Simulation summary

compound & case & method & remark & result \\
\hline
amorphous multicomponent oxide with In, Ga and Zn cations in a mole ratio of 5:1:6 & In atom (bonded to 5 O; 3.93 Å from the defect) at interstitial H (charge -1; as H on metal; nearest metals Zn at 1.7 Å, In at 1.9 Å, Zn at 2.2 Å, Zn at 3.3 Å and Zn at 3.3 Å) & HSE06 on r2SCAN geometries & such values missed their lab check, which had only other elements; a learned potential made the glass; usually not the lowest form at this charge & quadrupole coupling C_Q of ¹¹⁵In 218 MHz \\
amorphous SiO2 slab bearing 4.1 OH per square nanometer of surface & band of the rock of CH3 bonded to N (mixed with the antisymmetric N-C stretch of CH3 bonded to N; the 4th highest in wavenumber of 4 such; 4 modes per cell) at the reacting site after the step O-H* + SiMe2(NMe2)2 → O-SiMe(NMe2)2* + CH4, lateral cell size 1.5 nm² & r2SCAN+rVV10 & such values missed their lab check in r2SCAN+rVV10; one small patch, and a learned potential made the glass; the product may have lower forms & harmonic wavenumber of the band's lowest mode 1062 cm-1; harmonic wavenumber of the band's highest mode 1121 cm-1 \\